Q: What does HSE06 ΔSCF on r2SCAN+rVV10 geometries give for a C atom (in a molecule with no bond to the surface; bonded to 3 C and Hf; one of 2 alike) of intact adsorbed Hf(MeCp)2Me(OMe) on (101) surface of α-cristobalite SiO2 with a single-silanol density of 4.9 nm⁻² (adsorption density 0.61 nm⁻²) (remark: its lab check passed, but had no case like this)?
A: The C 1s core ionization energy (relative to the vacuum level of the surface with no adsorbate, calibrated using one experimental peak) is 290.21 eV.

Task: estimate the HSE06 ΔSCF on r2SCAN+rVV10 geometries result for a C atom (in C3H7O; bonded to 3 H and C; one of 2 alike) of reacted acetone (turned into C3H7O (with H from the slab, on Si)) on Si(100)-(2×1) with the dangling bond of every dimer atom saturated by one H (adsorption density 0.85 nm⁻²) (remark: other products may be lower).
Answer: C 1s core ionization energy (relative to the vacuum level of the surface with no adsorbate, calibrated using one experimental peak) 289.47 eV

Task: estimate the r2SCAN ΔSCF on r2SCAN+rVV10 geometries result for a C atom (bonded to H and 2 C; one of 4 alike) of intact adsorbed benzotriazole on 0.25 ML O(fcc)/Ir(111)-(2×2) (adsorption density 0.98 nm⁻²) (remark: its lab check passed, but had no case like this; a charge-transfer final state, so the main line may lie higher).
Answer: C 1s core-electron binding energy (CEBE) from EF on a scale anchored to one measured line 284.39 eV

Task: estimate the PBEsol ΔSCF on r2SCAN+rVV10 geometries result for a C atom (in C5H11O2; bonded to 4 C) of reacted tBuCOOH (turned into C5H11O2 (with H from the slab, on Si)) on Si0.5Ge0.5(100)-(2×1) slab whose dimer atoms each carry one H (adsorption density 0.82 nm⁻²) (remark: one random arrangement of the alloy; other products may be lower).
Answer: C 1s core ionization energy (relative to the vacuum level of the surface with no adsorbate, calibrated using one experimental peak) 290.02 eV

Q: What does r2SCAN ΔSCF on r2SCAN+rVV10 geometries give for a C atom (bonded to H and C, and to Al and 2 Ni of the surface; one of 2 alike) of intact adsorbed C2H2 on bare NiAl (110) substrate (adsorption density 1.08 nm⁻²) (remark: its lab check passed, but had no case like this)?
A: The C 1s core-electron binding energy (CEBE) from EF on a scale anchored to one measured line is 283.49 eV.

Q: What does RPBE ΔSCF on r2SCAN+rVV10 geometries give for a C atom (bonded to 2 H and 2 C; one of 2 alike) of gaseous 3-hexyne (in the isolated-molecule limit)?
A: The EB(C 1s) (E_vac = 0, calibrated to one experimental line) is 291.19 eV and the C 1s CLS relative to C coordinated to 4 H in an isolated CH4 molecule is 0.35 eV.

Q: What does HSE06 ΔSCF on r2SCAN+rVV10 geometries give for a C atom (bonded to H, 2 C and Hf; one of 10 alike) of intact adsorbed HfCp2Cl2 on amorphous Al2O3 with 7.2 OH groups/nm² (adsorption density 0.90 nm⁻²) (remark: its lab check passed, but had no case like this; one small patch, and a learned potential made the glass; the surface is metastable, as it has a lower form)?
A: The C 1s core ionization energy (relative to the vacuum level of the surface with no adsorbate, calibrated using one experimental peak) is 289.78 eV.

Q: What does PBEsol ΔSCF on r2SCAN+rVV10 geometries give for a C atom (bonded to 2 N, and to Cu of the surface) of intact adsorbed 1,3-dimethylimidazol-2-ylidene on clean (111) surface of copper (adsorption density 1.14 nm⁻²) (remark: its lab check passed, but had no case like this)?
A: The C 1s core-electron binding energy (CEBE) from EF on a scale anchored to one measured line is 285.83 eV.

Q: What does r2SCAN ΔSCF on r2SCAN+rVV10 geometries give for a C atom (in C4H13HfN2O; bonded to 3 H and N; one of 4 alike) of the adsorbed product of the step O-Hf(NMe2)3* + H2O → O-Hf(NMe2)2(OH)* + HNMe2 (earlier: Hf(NMe2)4 binds at O-H and loses NMe2 as HNMe2) on (-111)-oriented monoclinic HfO2 after surface hydroxylation (2.3 × 10¹⁴ terminal and 2.3 × 10¹⁴ bridging OH groups/cm²) (adsorption density 0.76 nm⁻²) (remark: its lab check passed, but had no case like this; the product may have lower forms)?
A: The C 1s core ionization energy (relative to the vacuum level of the surface with no adsorbate, calibrated using one experimental peak) is 290.28 eV.

Task: estimate the PBEsol ΔSCF on r2SCAN+rVV10 geometries result for a C atom (bonded to 3 H and C; one of 3 alike) of intact adsorbed NEt3 on bare Ru(0001) (coverage 0.99 per nm²) (remark: its lab check passed, but had no case like this; the hole is probably overscreened in this small cell; a charge-transfer final state, so the main line may lie higher).
Answer: C 1s core-electron binding energy (CEBE) from EF on a scale anchored to one measured line 285.47 eV

Q: What does RPBE ΔSCF on r2SCAN+rVV10 geometries give for a C atom (in C7H10Pt; bonded to 3 H and Pt) of reacted Pt(MeCp)Me3 (split into C7H10Pt (on Co) and 2 × CH3 (on Co)) on clean (0001) surface of cobalt (adsorption density 1.19 nm⁻²) (remark: its lab check passed, but had no case like this; other products may be lower)?
A: The C 1s core-electron binding energy (CEBE) from EF on a scale anchored to one measured line is 283.29 eV.

Task: estimate the PBEsol ΔSCF on r2SCAN+rVV10 geometries result for a C atom (in C9H10O2Ru; bonded to O and Ru) of reacted RuCpEt(CO)2 (inserted into a surface Si-N bond) on amorphous Si3N4 bearing 4.3 NH2 groups and 4.3 NH groups per square nanometer (adsorption density 0.86 nm⁻²) (remark: its lab check passed, but had no case like this; one small patch, and a learned potential made the glass; the surface is metastable, as it has a lower form; other products may be lower).
Answer: C 1s core ionization energy (relative to the vacuum level of the surface with no adsorbate, calibrated using one experimental peak) 290.05 eV

Task: estimate the RPBE ΔSCF on r2SCAN+rVV10 geometries result for a C atom (bonded to 3 H and C) of intact adsorbed EtSH on clean C54-TiSi2(001) (adsorption density 0.64 nm⁻²) (remark: its lab check passed, but had no case like this; the thin slab distorts; the surface is metastable, as it has a lower form; the hole is probably overscreened in this small cell; a charge-transfer final state, so the main line may lie higher).
Answer: C 1s core-electron binding energy (CEBE) from EF on a scale anchored to one measured line 286.19 eV

Task: estimate the r2SCAN ΔSCF on r2SCAN+rVV10 geometries result for a C atom (bonded to 3 H and C; 2.9 Å above the adsorbate-free surface's top heavy atom) of intact adsorbed AlEt3 on 0.5 ML O(3-fold hollow)/Mo(110)-(2×1) (adsorption density 0.89 nm⁻²) (remark: its lab check passed, but had no case like this; at best metastable, as a reacted form is lower).
Answer: C 1s core-electron binding energy (CEBE) from EF on a scale anchored to one measured line 284.22 eV

Q: What does PBEsol ΔSCF on r2SCAN+rVV10 geometries give for a C atom (bonded to H and 2 C, and to Ni of the surface) of intact adsorbed hexafluoroacetylacetone (enol) on bare, unpassivated NiSi(010) (space group No. 62, Pnma setting, b shortest) (adsorption density 0.89 nm⁻²) (remark: its lab check passed, but had no case like this; the thin slab distorts; the surface is metastable, as it has a lower form)?
A: The C 1s core-electron binding energy (CEBE) from EF on a scale anchored to one measured line is 284.80 eV.

Task: estimate the RPBE ΔSCF on r2SCAN+rVV10 geometries result for a C atom (bonded to 3 H and C; one of 4 alike) of gaseous tetraethoxohafnium (Hf(OEt)4) (in the isolated-molecule limit) (remark: its lab check passed, but lacked some of these elements).
Answer: EB(C 1s) (E_vac = 0, calibrated to one experimental line) 290.30 eV and C 1s CLS relative to C coordinated to 4 H in an isolated CH4 molecule -0.54 eV

Q: What does HSE06 ΔSCF on r2SCAN+rVV10 geometries give for a C atom (bonded to H and 2 C; the 2nd highest in binding energy of 3 such) of gaseous toluene (in the isolated-molecule limit)?
A: The EB(C 1s) (E_vac = 0, calibrated to one experimental line) is 290.11 eV and the C 1s CLS relative to C coordinated to 4 H in an isolated CH4 molecule is -0.73 eV.

Q: What does r2SCAN ΔSCF on r2SCAN+rVV10 geometries give for a C atom (in C2CoNO3; bonded to O and Co; one of 2 alike) of reacted Co(CO)3(NO) (split into C2CoNO3 (on Co and Si) and CO (on Co)) on adsorbate-free (111) surface of CoSi2 with Si/Co/Si as its top three atomic layers (adsorption density 0.91 nm⁻²) (remark: its lab check passed, but had no case like this; other products may be lower)?
A: The C 1s core-electron binding energy (CEBE) from EF on a scale anchored to one measured line is 286.39 eV.

Q: What does PBEsol ΔSCF on r2SCAN+rVV10 geometries give for a C atom (bonded to 2 H and 2 C; one of 2 alike) of gaseous bis(ethylcyclopentadienyl)magnesium (Mg(EtCp)2) (in the isolated-molecule limit) (remark: its lab check passed, but lacked some of these elements)?
A: The EB(C 1s) (E_vac = 0, calibrated to one experimental line) is 290.57 eV and the C 1s CLS relative to C coordinated to 4 H in an isolated CH4 molecule is -0.27 eV.

Task: estimate the HSE06 ΔSCF on r2SCAN+rVV10 geometries result for a C atom (bonded to 3 H and C; one of 2 alike) of gaseous isopropoxodimethylaluminium (AlMe2(OiPr)) (in the isolated-molecule limit) (remark: its lab check passed, but lacked some of these elements).
Answer: EB(C 1s) (E_vac = 0, calibrated to one experimental line) 290.30 eV and C 1s CLS relative to C coordinated to 4 H in an isolated CH4 molecule -0.54 eV

Task: estimate the RPBE ΔSCF on r2SCAN+rVV10 geometries result for a C atom (bonded to 2 H, O and C) of intact adsorbed EtOH on clean (100) facet of the cubic polymorph of TaN (distorted structure) (adsorption density 0.65 nm⁻²) (remark: its lab check passed, but had no case like this; the thin slab distorts; the surface is metastable, as it has a lower form; the slab is probably too thin, so it may be 0.4 eV off; the hole is probably overscreened in this small cell).
Answer: C 1s core-electron binding energy (CEBE) from EF on a scale anchored to one measured line 287.75 eV

Q: What does HSE06 ΔSCF on r2SCAN+rVV10 geometries give for a C atom (bonded to H and 2 C; the highest in binding energy of 3 such; one of 2 alike) of gaseous ethylbenzene (PhEt) (in the isolated-molecule limit)?
A: The EB(C 1s) (E_vac = 0, calibrated to one experimental line) is 290.16 eV and the C 1s CLS relative to C coordinated to 4 H in an isolated CH4 molecule is -0.68 eV.

Task: estimate the r2SCAN ΔSCF on r2SCAN+rVV10 geometries result for a C atom (in C10H9Ru; bonded to H and 2 C, and to Ru of the surface) of reacted RuCp2 (split into C10H9Ru (on Al and Ru) and H (on Ru)) on bare RuAl (110) substrate (adsorption density 1.00 nm⁻²) (remark: its lab check passed, but had no case like this; other products may be lower).
Answer: C 1s core-electron binding energy (CEBE) from EF on a scale anchored to one measured line 283.85 eV

Q: What does r2SCAN ΔSCF on r2SCAN+rVV10 geometries give for a C atom (bonded to 2 H, O and C; C-O 1.41 Å, C-C 1.51 Å; one of 3 alike) of intact adsorbed Si(OEt)4 on bare, unpassivated amorphous InGaZnO4 (adsorption density 0.86 nm⁻²) (remark: its lab check passed, but had no case like this; one small patch, and a learned potential made the glass; at best metastable, as a reacted form is lower)?
A: The C 1s core ionization energy (relative to the vacuum level of the surface with no adsorbate, calibrated using one experimental peak) is 291.96 eV.